We ran binary-encounter-Bethe (BEB) theory on Hartree-Fock orbitals with an ωB97M-V threshold on gaseous B(O)Me (name: methyloxoboron) (remark: not checked against measurements) and found that its σ_max (total electron-impact ionization) is 5.67 Å² and its electron energy E_max at peak ionization cross section is 84 eV.
When gaseous SnCl2I2 (name: dichlorodiiodotin) is calculated with binary-encounter-Bethe (BEB) theory on Hartree-Fock orbitals with an ωB97M-V threshold (remark: not checked against measurements), the σ_max (total electron-impact ionization) is 18.8 Å² and the electron energy E_max at peak ionization cross section is 61 eV.
When gaseous Rh(Me-amd)2 (name: bis(N,N'-dimethylacetamidinato)rhodium) is calculated with binary-encounter-Bethe (BEB) theory on Hartree-Fock orbitals with an ωB97M-V threshold (remark: not checked against measurements; Hartree-Fock's electronic state may differ from DFT's), the σ_max (total electron-impact ionization) is 34.3 Å² and the electron energy E_max at peak ionization cross section is 78 eV.
We ran binary-encounter-Bethe (BEB) theory on Hartree-Fock orbitals with an ωB97M-V threshold on gaseous TiO(OH)2 (name: dihydroxooxotitanium) (remark: not checked against measurements; its ionization threshold is unsure; Hartree-Fock's electronic state may differ from DFT's) and found that its σ_max (total electron-impact ionization) is 8.21 Å² and its electron energy E_max at peak ionization cross section is 95 eV.